Simulation summary

Task: estimate the HSE06@PBE result for a freestanding sheet of lead(II) chloride (same cell size and shape as PbBr2).
Answer: ionization potential 8.0 eV

Task: estimate the PBE0@PBE result for a freestanding sheet of Ge2SSe.
Answer: ionization potential 4.8 eV